{"compound": "InGaZnO4", "space_group": "P2/m", "system": "interstitial N, Ga and Zn ordered in rows, charge +2, spin 1/2, about Cs symmetry, nucleus: Ga with 5 O at 1.83 to 2.09 Å, 2.47 Å from the atom with the most spin", "method": "r2SCAN on HSE06 geometries", "remark": "the isotropic part lacks core polarization; in a test radical the isotropic part was over 25% off the all-electron value", "gallium-69 contact hyperfine constant [MHz]": -24.3, "b(⁶⁹Ga) (axial hf term, A∥ = a + 2b) [MHz]": -0.62}